Y4SbBi3 [P2/c], Te-for-Bi substitution (site 3 of 3), with 16.7% tellurium by MS2 → density of states within about 0.4 eV of the Fermi energy 0.216 states/eV per atom
Ag2SnSbTe4 [P2/m] by SOGGA → density of states within about 0.4 eV of the Fermi energy 0.332 states/eV per atom
AgAl [C2/m], (100) surface, 4.1 Å film by PET-MAD-S 1.6 (machine-learned potential) → specific surface energy 1.08 J m-2
RhAg2Zn5 [I4/mmm], (100) surface, 3.9 Å film by r2SCAN (remark: doubtful) → density of states within about 0.2 eV of the Fermi energy 0.303 states/eV per atom